Simulation summary

| crystal | symmetry | system | functional | remark | formation energy [eV] |
|---|---|---|---|---|---|
| SnZrScC | P-6m2 | neutral Zr on the Sc site (Zr<sub>Sc</sub>), 32-atom cell, from the pure elements | hybrid DFT (HSE06) | doubtful: it includes the strain energy of another functional's geometry | -0.39 |
| Ir3Cu | P4/mmm | neutral Ir-on-Cu antisite, 32-atom cell, Cu-rich | PET-OMat-S (machine-learned potential) | - | 0.15 |
| Cd<sub>2</sub>BeMgTe<sub>4</sub> | Cm | neutral Te vacancy defect (v<sub>Te</sub>) (site 1 of 4), 48-atom cell, from the pure elements | hybrid DFT (HSE06) | doubtful: it includes the strain energy of another functional's geometry | 3.30 |
| Ba<sub>2</sub>PoMnO<sub>6</sub> | Fm-3m | neutral Mn on the Po site (Mn<sub>Po</sub>), 40-atom cell, from the pure elements | DFT (r2SCAN) | not the ground state | -1.52 |
| La<sub>5</sub>Ca<sub>3</sub>Se<sub>8</sub> | R-3m | neutral Ca on the Se site (Ca<sub>Se</sub>) (next to 3 Ca and 3 La), 32-atom cell, from the pure elements | hybrid DFT (HSE06) | doubtful: it includes the strain energy of another functional's geometry | 7.30 |
| Sr2Ni4SnSb3 | P-4m2 | neutral Sb vacancy (4-fold site), 30-atom cell, from the pure elements | DFT (r2SCAN) | - | 2.13 |
| Ag<sub>2</sub>NaPS<sub>4</sub> | I-42m | neutral Ag on the Na site (Ag<sub>Na</sub>), 32-atom cell, from the pure elements | hybrid DFT (HSE06) | doubtful: it includes the strain energy of another functional's geometry | 2.30 |
| CdMgSSe | Cm | neutral Mg vacancy defect (v<sub>Mg</sub>) (next to 3 S and 1 Se), 36-atom cell, from the pure elements | DFT (r2SCAN) | - | 6.17 |